Computed values

We ran HSE06 on ordered In0.5Ga0.5N (space group P-4m2) (remark: doubtful: it includes the strain energy of another functional's geometry) and found that its alloy formation enthalpy from the F-43m parent compounds InN and GaN is 52.24 meV/atom. We ran HSE06 on ordered In0.25Ga0.75N (space group P-43m) (remark: doubtful: it includes the strain energy of another functional's geometry) and found that its alloy formation enthalpy from the F-43m parent compounds InN and GaN is 44.95 meV/atom. When In3GaN4 (space group P-43m) is calculated with PET-OMat-S+D3(BJ) (machine-learned potential), the alloy formation enthalpy from the F-43m parent compounds InN and GaN is 28.58 meV/atom.